Formula; Space group; Method; Result
Zr₂Ge (111) surface; I4/mcm; DFT-r2SCAN; work function 3.73 eV
Mg₆AuIn₃ (113) surface; P2₁/m; DFT-r2SCAN; surface energy 0.57 J/m2
Nb₂IrAl₃ (213̄0) surface; P6₃/mmc; DFT-r2SCAN; work function 4.00 eV
SrLu2S4; Pnma; DFT-r2SCAN; net moment 0.00 μB/atom